Calculated properties

At the PET-OMAD-S (machine-learned potential) level, LaZr2Ir2 in I4/mmm shows a VRH shear modulus G of 29.70 GPa, a polycrystalline Young's modulus (Hill) of 82.84 GPa, a stiffness matrix element C11 of 195.7 GPa, a stiffness matrix element C12 of 106.9 GPa, a stiffness matrix element C13 of 96.04 GPa and a stiffness matrix element C33 of 189.7 GPa.
According to SevenNet-0 (machine-learned potential), LuAlH₆ in Fm-3m has a VRH shear modulus G of 22.87 GPa, a polycrystalline Young's modulus (Hill) of 59.79 GPa, a stiffness matrix element C11 of 125.4 GPa, a stiffness matrix element C12 of 14.75 GPa, a stiffness matrix element C44 of 11.44 GPa and a maximum zone-centre phonon frequency ω_max of the modelled cell of 2086 cm-1.
At the PET-OMat-S (machine-learned potential) level, La₆ZnIn₅ in Cmmm shows a VRH shear modulus G of 13.15 GPa, a polycrystalline Young's modulus (Hill) of 35.96 GPa, a νH of 0.367, a longitudinal wave velocity of the polycrystalline aggregate of 3.062 km s⁻¹, a vt (polycrystal) of 1.402 km s⁻¹ and a Debye temperature from elastic constants of 150.6 K.
According to MACE-MPA-0 (machine-learned potential), Pt₃Cu₄ in R3 has a VRH shear modulus G of 51.72 GPa, a polycrystalline Young's modulus (Hill) of 141.0 GPa, a stiffness matrix element C11 of 263.4 GPa, a stiffness matrix element C12 of 137.5 GPa, a stiffness matrix element C13 of 118.5 GPa and a stiffness matrix element C33 of 273.2 GPa.